{"formula": "NbSe", "sg": "Pm-3m, #221", "xc": "DFT (PBEsol)", "remark": "without LO-TO splitting", "highest Γ-point phonon frequency [1/cm]": 301}
{"formula": "RuTaAl2", "sg": "I4/mmm, #139", "xc": "DFT (PBEsol)", "remark": "without LO-TO splitting", "highest Γ-point phonon frequency [1/cm]": 337}